[r2SCAN] Ti3Ni4 (R-3), +3.38% shear strain between [11-20] and [1-100]: density of states within about 0.4 eV of the Fermi level = 0.786 states/eV per atom, energy relative to the unstrained cell = 1.975 meV/atom, shear stress = 1.418 GPa
[PBEsol] ordered Cd0.6Hg0.4S0.4Te0.6 (#8) (remark: doubtful: it includes the strain energy of another functional's geometry): formation energy = -0.3 eV/atom
[r2SCAN] NbBiNa2O6 (#148), at 2 GPa: volume = 12 Å³/atom
[rev-vdW-DF2] YGe2InTe5 (#156), -3% biaxial strain in the (0001) plane: volume = 29 Å³/atom